Simulation summary

At the RPBE//rev-vdW-DF2 level, BN(C(CH₃)(NCH₃))(CH₃)* → Me-amd* + B* on Ru(101̄5) (Me-amd: N,N'-dimethylacetamidinate) (remark: not checked against measurements) shows a ΔrE for separately adsorbed species of 0.16 eV.